Simulation summary

| Formula | Symmetry | Functional | Result |
|---|---|---|---|
| BaIn2P2 | P6_3/mmc, no. 194 | r2SCAN+rVV10 | per-axis rms displacement of Ba atoms from equilibrium at 298 K 0.097 angstrom; per-axis rms displacement of In atoms from equilibrium at 298 K 0.098 angstrom; per-axis rms displacement of P atoms from equilibrium at 298 K 0.091 angstrom |
| delafossite CuGaO2 | R-3m, no. 166 | r²SCAN | centre of the most intense infrared absorption band 388 cm⁻¹; intensity of the strongest infrared line 1377 km/mol; total infrared intensity 2116 km/mol; highest polar LO phonon frequency 755 cm⁻¹ |